Calculated properties

We ran PET-OMat-S (machine-learned potential) on Zn$_{2}$Cu$_{5}$ in R$\bar{3}$m and found that its bulk modulus K is 123 GPa.
When anatase-type SnO$_{2}$ in I4$_{1}$/amd is calculated with LDA, the bulk modulus K is 156 GPa. Experimentally, SnO2 (cassiterite (rutile structure), P42/mnm) has a bulk modulus of 212.3 GPa (298 K, adiabatic).
When GaAlSr$_{6}$N$_{6}$ in P$\bar{6}$ is calculated with r2SCAN, the bulk modulus K is 65 GPa.
When ZnMg$_{3}$S$_{4}$ in Pm$\bar{3}$m is calculated with PBEsol, the bulk modulus K is 83 GPa.
When Mn$_{6}$YSi$_{4}$Ge$_{2}$ in P6/mmm is calculated with MACE-MPA-0 (machine-learned potential), the bulk modulus K is 119 GPa.
We ran PET-OMAD-S (machine-learned potential) on Al$_{2}$Ga$_{2}$SbAs$_{3}$ in Pm and found that its bulk modulus K is 61 GPa.
When Fe2Co3PtNi2 in R3m is calculated with EAM (force field), the bulk modulus K is 161 GPa.
When SrBaH$_{3}$NO$_{6}$ in P$\bar{6}$ is calculated with MACE-MPA-0 (machine-learned potential) (remark: doubtful: the cell is unstable against strain in DFT), the bulk modulus K is 48 GPa.
We ran r2SCAN on Cu in Fm$\bar{3}$m and found that its bulk modulus K is 163 GPa. In the lab, it shows a bulk modulus of 140 GPa (293 K, soft).
We ran Stillinger-Weber (force field) on Hg$_{3}$Cd$_{2}$SeTe$_{4}$ in Imm2 and found that its bulk modulus K is 44 GPa.
When Sn$_{2}$AsPCl$_{2}$ in Pm is calculated with rVV10, the bulk modulus K is 26 GPa.
We ran PET-OMat-S (machine-learned potential) on NiCo$_{2}$FeB$_{2}$ in Cm and found that its bulk modulus K is 255 GPa.
We ran PET-MAD-S 1.6 (machine-learned potential) on HfZr3TiN5 in R3m and found that its bulk modulus K is 216 GPa.
When SnTiBa$_{2}$O$_{6}$ in Fm$\bar{3}$m is calculated with r2SCAN, the bulk modulus K is 172 GPa.
When CsKBa4As2Br4 in Imm2 is calculated with PBE, the bulk modulus K is 20 GPa.
We ran MACE-MPA-0 (machine-learned potential) on Zn$_{2}$Cd$_{3}$MgO$_{6}$ in Cm and found that its bulk modulus K is 118 GPa.
When Mg$_{3}$SbAs in C2/m is calculated with PBE, the bulk modulus K is 46 GPa.
We ran r²SCAN+rVV10 on A15 AuNb$_{3}$ and found that its bulk modulus K is 199 GPa.
When Ga$_{4}$As$_{3}$N in P$\bar{4}$3m is calculated with PBEsol, the bulk modulus K is 84 GPa.
When Mo$_{2}$WTa$_{2}$ in Fmmm is calculated with PET-OMAD-S (machine-learned potential), the bulk modulus K is 229 GPa.
We ran LDA on BiBr$_{3}$ in C2/m and found that its bulk modulus K is 15 GPa.
We ran r2SCAN on Nb$_{2}$LiNaO$_{6}$ in R3 and found that its bulk modulus K is 87 GPa.
When InAgI$_{4}$ in P2/m is calculated with PBE+D3, the bulk modulus K is 19 GPa.
We ran MACE-MPA-0 (machine-learned potential) on V2NbTe6 in C2/m and found that its bulk modulus K is 26 GPa.
When InCuSTe in I2$_{1}$2$_{1}$2$_{1}$ is calculated with PBE, the bulk modulus K is 52 GPa.
When Pd$_{4}$Sb$_{4}$TeSe$_{3}$ in R3 is calculated with PET-MAD-S 1.6 (machine-learned potential), the bulk modulus K is 79 GPa.
When Hg$_{4}$Te$_{3}$Se in P$\bar{4}$3m is calculated with PBEsol, the bulk modulus K is 44 GPa.
When SnCuAg$_{2}$ in Pmn2$_{1}$ is calculated with PET-MAD-S 1.6 (machine-learned potential), the bulk modulus K is 91 GPa.
When AlGa$_{2}$ScO$_{6}$ in R3 is calculated with MACE-MPA-0 (machine-learned potential), the bulk modulus K is 191 GPa.
When PbBa$_{3}$S$_{2}$O$_{10}$ in Cm is calculated with SevenNet-l3i5 (machine-learned potential), the bulk modulus K is 32 GPa.
When GaBAl$_{6}$P$_{8}$ in P1 is calculated with GFN1-xTB (tight binding), the bulk modulus K is 74 GPa.
When AgTePS in Cc is calculated with PET-OMAD-S (machine-learned potential), the bulk modulus K is 24 GPa.